DFT results

| Compound | Case | Theory | Remark | Log10 of the uptake rate on Mo(110) over that on fluorinated HfO2 (250 °C) |
|---|---|---|---|---|
| bare Mo(110) vs. amorphous HfO₂ with 6.7 F per nm² | initial uptake of MoOCl4 with no inhibitor, at 10 Pa precursor | transition-state theory on r2SCAN+rVV10 (no better than guessing on published processes) | this method missed its lab check on sticking probabilities; first steps on ideal surfaces, not a film's selectivity; one patch of a glass that a learned potential made; the slab has a lower form; this approach missed its lab check on selectivity; uptake on Mo(110) may be too high; uptake on fluorinated HfO2 may be too low | 0.1 |